With rev-vdW-DF2, we obtain for Al(C₂H₅)₃* on Al₃Ta(110) (Al-terminated) with 5.0 I per nm² pre-adsorbed (supercell area of 1.4 nm²) (remark: this method missed its lab check on clean surfaces; an adsorbed state may be short-lived) a binding energy to the surface (negative if bound) of -0.64 eV.
Calculations on the band of the O-H stretch of weakly hydrogen-bonded OH bonded to Si (the lower in wavenumber of 2 such; one mode per cell) at the reacting site before the step Mg-O-H* + Hf(NMe2)4 → Mg-O-Hf(NMe2)3* + HNMe2 (earlier: MgCp2 binds at O-H and loses Cp as CpH, then H2O replaces the grafted group's Cp with OH, releasing CpH) on α-cristobalite SiO2(101) with 4.9 single silanols per nm² (1.6 nm² cell) with rev-vdW-DF2 (remark: not checked against measurements; other bonds also changed, which the equation doesn't show) yield a per-cell infrared absorption intensity for light polarized normal to the surface of 0.1 km/mol.
With r²SCAN with HSE06 band edges, we obtain for P substituting for Zn (PZn) in MgZn₃Se₄ (space group P4̄3m, no. 215) (atomically ordered alloy) an upper limit of the stable charge-state range of 3 e and a minimum stable charge state of -1 e.
With r²SCAN molecular dynamics, we obtain for the recoil ejection of HfF from the surface of a-HfO₂ with OH at 6.7 per nm², then fluorine-substituted (F for OH, 1.7 per nm²) (outward normal recoil of the entire HfF group, E = 17.91 eV (5 Hf-O bonds to the substrate, Hf depth 3.22 Å from the topmost atom), 1.19 nm² lateral cell, 0 K, 1 trajectory, ejected fragment = kicked atoms + ligands carried along − any that split off) (remark: may be off, as the trajectory didn't conserve energy well; a learned potential made the glass) a vertical rise of the escaping fragment at 133.3 fs of 3.52 Å, a vertical rise of the escaping fragment at 164.43 fs of 4.01 Å, a vertical rise of the escaping fragment at 198.84 fs of 4.50 Å, a vertical rise of the escaping fragment at 236.04 fs of 5.00 Å, a vertical rise of the escaping fragment at 272.04 fs of 5.52 Å and a vertical rise of the escaping fragment at 305.04 fs of 6.01 Å.
Calculations on Nb substituting for Al (NbAl) in α-alumina (space group R3̄c, no. 167) (spin magnetic moments of 0 and 1 μB in charge states +2 and +1, respectively) with DD-r²SCAN (remark: such values missed their lab check) yield an E(q = +2, R_eq of q = +1) − E(q = +2, R_eq of q = +2) of 1.29 eV, a Huang–Rhys S of the final charge state +2 after a vertical transition at the geometry of charge state +1 of 15, a 1D effective phonon energy ħΩ, charge +2, +2/+1 CCD of 76 meV, an E(q = +1, R_eq of q = +2) − E(q = +1, R_eq of q = +1) of 1.32 eV, a Huang–Rhys S of the final charge state +1 after a vertical transition at the geometry of charge state +2 of 16 and a 1D effective phonon energy ħΩ, charge +1, +2/+1 CCD of 75 meV.
Calculations on the protonolysis reaction Mo(OH)₂Cl₂(g) + H₂O(g) → Mo(OH)₃Cl(g) + HCl(g) with PBE0-D3(BJ)//ωB97X-D3(BJ) (remark: the same calculation in ωB97M-V missed its lab check on transition metals' reaction enthalpies) yield a Δ_rH(298 K) of 30.8 kJ mol⁻¹.
Calculations on a Si dangling bond (backed by three Si, a centre of the Pb family) near the interface of SiO₂ on a Si(001) substrate (model #3) (0.9 Å into the Si from interface 1, total charge 0, reaction: Si-H + H2O → Si-OH + H2) with r²SCAN + transition-state theory with a kT/h prefactor (remark: one path at one site in one model; the reactants have a lower arrangement; not checked against measurements) yield a log10(k_forward [s⁻¹]), ZPE included, at 125 °C of -1.1 and a log10(k_forward [s⁻¹]), ZPE included, at 400 °C of 4.8.
With RPBE ΔSCF on r²SCAN+rVV10 geometries, we obtain for a surface Cu atom (bonded to 9 Cu, and to N of the adsorbate; 0.2 Å above the adsorbate-free surface's top heavy atom; one of 2 alike) beside intact adsorbed SiMe(NMe2)3 on bare Cu(111) slab (1.14 nm⁻² coverage) (remark: its lab check passed, but had no case like this) a Cu 2p3/2 BE (vs. E_F, one-point calibration to experiment) of 932.44 eV and a ΔBE(Cu 2p3/2) vs. the substrate peak of -0.37 eV.
Calculations on a Ga atom (bonded to 5 O; 2.72 Å from the defect) at interstitial H (charge -1; as H on metal; nearest metals Ga at 1.5 Å, In at 2.2 Å, Ga at 2.7 Å, Ga at 3.1 Å and Ga at 3.2 Å) in non-crystalline In-Ga oxide of metal composition In:Ga = 1:5 with HSE06 on r²SCAN geometries (remark: such values missed their lab check; a learned potential made the glass; usually not the lowest form at this charge) yield a quadrupole interaction constant C_Q of the ⁷¹Ga nucleus of 28.9 MHz.
Calculations on the step H₂O₂* + O* → OOH* + OH* on Mo(110) with a preadsorbed O coverage of 10.7 nm⁻² (supercell area of 1.12 nm²) with RPBE//rev-vdW-DF2 (remark: a bond is so stretched that an adsorbate may be little more than its pieces; a pose with a barely broken bond is lower; includes a transfer of charge that depends on the cell, and is probably overstated; an adsorbed state may be short-lived; the layer has a lower arrangement that the search missed; the layer rearranges into a higher form than its reference, and a lower one may exist; only an estimate, as no saddle converged) yield an activation energy of the reverse reaction from the separately adsorbed products of 1.33 eV.
With r²SCAN, we obtain for an O atom (bonded to 1 In, 1 Ga and 2 Zn at 1.95 to 2.18 Å) in amorphous In-Ga-Zn oxide (In:Ga:Zn = 2:1:2) (defect-free, quenched sample 7) (remark: such values missed their lab check; a learned potential made the glass) a ¹⁷O quadrupole coupling constant (C_Q) of 2.39 MHz and a η_Q of 0.46.
Calculations on the reaction Te-O + NH3 → Te-NH2 + H-O of one molecule with one Te-O bond in amorphous TeO2 (at one 1.99 Å bond picked as typical, with the attacked Te bonded to 4 O, and the leaving O to 2 Te at an angle of 123° to the bond, at the transition state) with r²SCAN+rVV10 (remark: a learned potential made the glass; the attacked bond doesn't fully break) yield a Bader charge on the attacked Te atom of 2.24 e, a Bader charge q(O) of the leaving atom of -1.23 e, a Bader charge of the nitrogen from the molecule of -1.36 e and an AIM charge on the hydrogen atom being transferred of 0.56 e.
With HSE06 ΔSCF on r²SCAN+rVV10 geometries, we obtain for an Al atom (in C4H10AlO; bonded to O and C, and to Ge of the surface) of the adsorbed product of the step Ge-H* + AlMe2(OiPr) → Ge-AlMe(OiPr)* + CH4 on H-terminated Ge(100)-(2×1) (one H per dimer atom) (0.78 nm⁻² coverage) (remark: its lab check passed, but had no case like this; its calibration, in a metal, may not carry over; the product may have lower forms) an Al 2p3/2 core ionization energy (relative to the vacuum level of the surface with no adsorbate, calibrated using one experimental peak) of 78.13 eV.
Calculations on the bound S–vacancy pair, with the vacancy on the N site, in ditantalum nitride (space group P3̄1m, no. 162) (the lowest of the inequivalent N sites, S coordinated by 6 Ta, vacancy formation included, S supplied by H₂S releasing H₂, removed N to the pure element) with r²SCAN+rVV10 on rescaled r²SCAN geometries (remark: not checked against measurements) yield a solution energy E_sol excluding zero-point energy of 3.63 eV and a solution energy including r2SCAN zero-point energy of 3.58 eV.
Calculations on the reaction Ge-Ge + CH3OH → Ge-OCH3 + H-Ge of one molecule with one Ge-Ge bond in amorphous GeSe (lowest found in a search over such bonds) with PBE0-D3(BJ) on r²SCAN+rVV10 geometries (remark: the same calculation in r2SCAN+rVV10 missed its lab check on reaction energies; a learned potential made the glass) yield a reaction energy ΔE referenced to the isolated molecule and the bare glass, negative if favorable of 0.63 eV.
With optB88-vdW//rev-vdW-DF2, we obtain for N₂H₄* → 2 NH₂* on acac-precovered Ir(211) (1.6 acac/nm²) (1.82 nm² cell, acac: acetylacetonate) (remark: the same calculation in rev-vdW-DF2 missed its lab check on clean surfaces' barriers; the layer has a lower arrangement that the search missed; the layer rearranges into a higher form than its reference, and a lower one may exist; the search may have missed a lower arrangement of the layer; the clean surface's cell may differ in width) a TS energy shift, covered minus clean surface, gas-referenced of 0.00 eV.
Calculations on Fe substituting for Ti (FeTi) in anatase titanium dioxide (space group I4₁/amd, no. 141) (spin magnetic moments of 4 and 5 μB in charge states 0 and -1, respectively) with HISS (remark: the host also self-traps holes; such barriers missed their lab check, and real ones can be far lower) yield a Marcus barrier height for hole trapping at the defect with charge -1 of 0.00 eV.
With rev-vdW-DF2, we obtain for the reaction MoO₂Cl₂* + SiI₃* → MoO₂Cl* + SiClI₃* on tetragonal MoSi₂(110) with a mixed Mo/Si termination (remark: this method missed its lab check) an energy barrier measured from the isolated adsorbed reactants of 1.11 eV.
With optB88-vdW//rev-vdW-DF2, we obtain for I loss from AlI₃* to give AlI₂* and I* on the Al-terminated (110) facet of Al₃Ti already carrying 10.0 Cl adatoms per nm² (supercell area of 1.4 nm²) (remark: the same calculation in rev-vdW-DF2 missed its lab check on clean surfaces' barriers; the surface itself rearranges; the layer has a lower arrangement that the search missed; may include a further rebuilding of the surface) a barrier height from the adsorbed reactant to the transition state of 1.34 eV.
Calculations on Sc diffusing by the vacancy mechanism in Nb₄N₃ (space group I4/mmm, no. 139) (substitutional on the Nb site, paired with V_Nb) with optB86b-vdW on r²SCAN geometries (remark: not checked against measurements) yield a vacancy–solute binding energy, positive for attraction of 0.06 eV.
Calculations on a V atom (in C6H18N3V; bonded to 3 N, and to Si of the surface) of the adsorbed product of the step Si-H* + V(NMe2)4 → Si-V(NMe2)3* + HNMe2 on H-terminated Si(100)-(2×1) (one H per dimer atom) (0.85 nm⁻² coverage) with PBEsol ΔSCF on r²SCAN+rVV10 geometries (remark: not checked against measurements; the product may have lower forms; about the mean of a spin-split line; less sure for a transition metal in a compound) yield a V 2p3/2 core-level shift relative to V bonded to O and 3 Cl in gas-phase VOCl₃ of -5.65 eV.
Calculations on an O atom (neighbours Ga at 1.82 Å (which has 4 O), In at 2.08 Å (6 O), In at 2.14 Å (6 O)) in In-Ga-Zn oxide (amorphous, 3:2:1 metal atomic ratio) (defect-free quenched configuration #1, spectral broadening 1 eV, measured ZnO peak used as the energy calibration standard) with r²SCAN with a full core hole (remark: such values missed their lab check; a learned potential made the glass) yield an O K-edge XANES onset energy at σ = 0.25 Mb of 531.82 eV, an E_centroid (O K-edge XAS, 528–548 eV) of 538.50 eV, an E_peak (O K-edge XAS, peak 1 of 4) of 534.3 eV, an O K-edge photoabsorption peak location (no. 2 of 4) of 536.1 eV, an oxygen K-edge NEXAFS peak position (3rd peak out of 4) of 539.3 eV and a position of the 4th of 4 absorption peaks at the O K edge of 546.6 eV.
With r²SCAN ΔSCF, we obtain for a Zn atom (neighbours O at 1.91, 1.95, 1.97 and 2.12 Å; nearest metal Zn at 2.82 Å) in In-Ga-Zn oxide (amorphous, 1:3:2 metal atomic ratio) (non-defective cell, melt-quench realization 6) (remark: not checked against measurements; a learned potential made the glass) a zinc 2p core-level binding energy minus its mean value in the film without defects of 0.20 eV.
With HSE06 on r²SCAN geometries, we obtain for a Zn atom (neighbours O at 1.92, 1.94, 1.95 and 1.98 Å; nearest metal Zn at 2.90 Å; 4.97 Å from the defect) at an O vacancy holding one H (charge 0; as H on metal; the missing O was bonded to 1 Ga and 2 Zn; nearest metals Zn at 1.6 Å, Ga at 1.9 Å, Zn at 1.9 Å, Zn at 3.1 Å and Zn at 3.5 Å) in non-crystalline Ga-Zn oxide of metal composition Ga:Zn = 1:5 (remark: a learned potential made the glass; it may ionize in a larger cell; this form is never the stable one in HSE06) a l = 0 component of the spin population in the atom's PAW augmentation sphere of 0.003 electrons, an α minus β p-electron population in the atom's PAW sphere of 0.004 electrons and a d-orbital spin population in the atom's PAW sphere of 0.002 electrons.